According to r2SCAN, NiRhCu6 (P4/mmm) has a volume of 11.7 A^3/atom.
At the rev-vdW-DF2 level, GeSbTe<sub>3</sub> (R-3) shows a formation energy per atom of -0.08 eV atom⁻¹.
According to SOGGA, C<sub>6</sub>H<sub>3</sub>Cl<sub>2</sub>NO<sub>2</sub> (P2<sub>1</sub>/m) (at a pressure of 6 GPa) has a calculated band gap of 1.67 eV.
At the PBEsol level, CsKTeF<sub>6</sub> (P312) shows a median ħω of optical transitions of 8.435 eV.
According to HSE06, Zr<sub>5</sub>Zn<sub>2</sub>C<sub>3</sub> (R-3m) has a density of electronic states g(E) within roughly 0.2 eV on either side of the Fermi level of 0.365 states/eV per atom.
At the r2SCAN+D3(BJ) level, SnPt<sub>3</sub>S<sub>4</sub>Se<sub>4</sub> (P3m1) shows a volume of 21.1 A^3/atom.
According to HSEsol, NS<sub>2</sub> (P4<sub>2</sub>nm) has a calculated lowest direct bandgap of 2.279 eV.
At the PET-OMat-S (machine-learned potential) level, RbInTe (Cmcm) shows a lowest zone-center optical phonon frequency (negative if imaginary) of 38.77 1/cm.
At the PBEsol level, BaCeCo<sub>2</sub>O<sub>6</sub> (P4/mmm) (at a pressure of 2 GPa) shows a change in cell volume of -1.594 %.
According to PBEsol, In8Ge3 (C2/m) (+3.6% biaxial strain in the (001) plane) has a calculated band gap of 0.00 eV.
According to PBEsol, WCrIr6 (P4/mmm) has a density of electronic states g(E) within roughly 0.2 eV on either side of the Fermi level of 0.629 states/eV per atom, a spin polarisation in the vicinity of the Fermi level of 46.63 % and a maximum site-projected spin moment of 2.012 Bohr magnetons.
According to HSE06, LiAuH<sub>2</sub>S<sub>2</sub> (Pm) (at a pressure of 3 GPa) has a calculated lowest direct bandgap of 1.721 eV.
At the r2SCAN level, Sr<sub>5</sub>LaN<sub>4</sub> (C2/m) ((100) in-plane biaxial strain of +1%) shows a volume of 24.4 A^3/atom.
At the rVV10 level, Mo3TaSe8 (P-3m1) shows a density of electronic states g(E) within roughly 0.4 eV on either side of the Fermi level of 0.516 states/eV per atom.
According to r2SCAN, In<sub>2</sub>Al<sub>4</sub>As<sub>5</sub>Sb (P3m1) has a lattice parameter a of 4.160 angstrom, a length of lattice vector c of 20.61 angstrom, a calculated density of 4.484 g/cm³ and a mean nearest-neighbour distance of 2.510 angstrom.
At the MACE-MPA-0 (machine-learned potential) level, CaYPt<sub>2</sub>Ga (Imm2) shows a G<sub>H</sub> of 34.66 GPa, a Young's modulus (Voigt–Reuss–Hill average) of 92.26 GPa, an isotropic Poisson ratio (VRH) of 0.331, a longitudinal sound velocity v<sub>l</sub> (polycrystalline) of 3.862 km/s, a S-wave velocity of the polycrystalline material of 1.940 km/s and a Θ<sub>D</sub> (elastic) of 233.9 K.